Simulation summary

HISS gives monoclinic In2 N4 Sn1 Zn1 (space group Pm) a computed min. direct gap of 1.444 eV.
GGA-PBEsol predicts that tetragonal As1 Bi1 K2 Mg2 (space group P4mm) has a density of 3.834 g/cm^3, a nearest-neighbor distance averaged over all atoms of 3.053 Å, a lattice parameter a of 4.692 Å, a lattice parameter c of 8.081 Å and a ⟨d⟩ from the K site to its 13 NNs of 3.759 Å.
GFN1-xTB (tight binding) gives trigonal C1 Si5 (space group P3m1) (at a pressure of 4 GPa) a lowest ω_opt(Γ) (< 0 if imaginary) of 88.37 cm⁻¹.
GGA-PBEsol gives SnCdZnO3 (space group P-3m1) a bulk modulus B of 138 GPa.
HSE predicts that hexagonal In3 Ni2 Se6 V1 (space group P6̄2m) (remark: doubtful: the cell and its end members may not have kept one structure) has a ΔH_mix relative to InVSe₂ (P6̄m2) and InNiSe₂ (P6̄m2) of 41.76 meV/atom.
HSE06+BSE gives monoclinic Al1 Ca3 Ga2 O14 Si2 Ta1 (space group C2) an EB of the lowest-lying direct exciton of 1.284 eV, an energy of the lowest optically active exciton of 4.840 eV and a refractive index at 589 nm including excitonic effects of 1.881.
PET-OMat-S (machine-learned potential) gives cubic Cs1 Na2 Sb1 (space group Fm3̄m) a longitudinal sound speed in the polycrystalline material of 2.599 km s⁻¹, a shear sound speed (polycrystalline) of 1.300 km s⁻¹ and a Debye temperature ΘD from the average sound velocity of 134.3 K.
PBEsol+D4 predicts that orthorhombic Br1 Cl1 (space group Cmcm) ((100) plane strained biaxially by +1%) (remark: doubtful: it relaxed to a cell whose proportions differ from the given one's by over 8%) has a volume of 27.8 A^3/atom.
GGA-PBEsol predicts that monoclinic ordered Al₀.₂In₀.₄Ga₀.₄As (space group Cm) (remark: doubtful: the gap is so narrow that the bands may be inverted) has a mh* (harmonic average over directions) of 0.050 mₑ.
r²SCAN gives Sr2TiGeO6 (space group Fm-3m) a lowest ω_opt(Γ) (< 0 if imaginary) of 81.68 cm⁻¹, an average lattice thermal conductivity at 300 K of 9.647 W m-1 K-1 and a lattice thermal conductivity (κxx + κyy + κzz)/3 at 300 K with one isotope per element of 9.721 W m-1 K-1.
HSE gives rhombohedral Ba3 In4 O9 (space group R32) a computed band gap Eg of 3.08 eV.
r²SCAN predicts that rhombohedral Nb2 V2 W1 (space group R3̄m) has a density of 10.03 g/cm^3, a nearest-neighbor distance averaged over all atoms of 2.695 Å, a lattice parameter a of 4.432 Å, a lattice parameter c of 13.77 Å and a ⟨d⟩ from the Nb site to its 8 NNs of 2.731 Å.
GGA-PBEsol gives monoclinic O4 Si1 Sr2 (space group P2₁/m) a formation enthalpy of -3.05 eV/atom. Experiment gives O4 Si1 Sr2 (phase not stated) a formation enthalpy of -3.4121 eV/atom (298 K).
r²SCAN gives orthorhombic Ir1 Pt5 Si3 (space group Amm2) a computed band gap Eg of 0.00 eV.
LAK predicts that orthorhombic Al4 Cd1 Pd1 Y2 (space group Amm2) (remark: doubtful: it includes the strain energy of another functional's geometry) has a formation enthalpy of -0.51 eV/atom.
AM05 gives MgSc2Pd3 (space group P4/mmm) (at 5 GPa) (remark: doubtful) a D(E) averaged from about 0.2 eV below to about 0.2 eV above EF of 0.482 states/eV per atom.
GGA-PBEsol gives cubic Hf1 Pb1 Pd1 (space group F4̄3m) (remark: doubtful: the gap is so narrow that the bands may be inverted) an electron effective mass of 0.48 mₑ.
revTPSS predicts that rhombohedral Al4 Co1 Cu1 (space group R3̄m) (keeping the PtCuAl₄ lattice) has a D(E) averaged from about 0.2 eV below to about 0.2 eV above EF of 0.505 states/eV per atom.
HSE gives orthorhombic B4 Nb1 V1 (space group Pmmm) (SL with (m, n) = (1, 1)) a computed band gap Eg of 0.00 eV.
PET-MAD-S 1.6 (machine-learned potential) gives rhombohedral ordered Sn₀.₁Si₀.₄Ge₀.₅ (space group R3m) a bulk modulus B of 72 GPa.
HSE gives InGa4P5 (space group Imm2) a computed min. direct gap of 2.236 eV.
r²SCAN predicts that MgCd2Zn2O5 (space group R3m) (+2% biaxial strain in the (10-10) plane, other dimensions held) has a strain energy of 9.313 meV/atom and an average in-plane normal stress (+ tensile, − compressive) of 5.328 GPa.
PET-MAD-S 1.6 (machine-learned potential) gives orthorhombic ordered HgS₀.₄Se₀.₄Te₀.₂ (space group Imm2) a Hill shear modulus of 12.99 GPa, a polycrystalline Young's modulus (Hill) of 35.70 GPa, a VRH Poisson's ratio of 0.374, a longitudinal sound speed in the polycrystalline material of 2.904 km s⁻¹, a shear sound speed (polycrystalline) of 1.303 km s⁻¹ and a Debye temperature ΘD from the average sound velocity of 141.8 K.
WC gives tetragonal ordered Ti₃Mo₀.₅W₀.₅Co₂ (space group I4/mmm) a D(E) averaged from about 0.4 eV below to about 0.4 eV above EF of 0.948 states/eV per atom.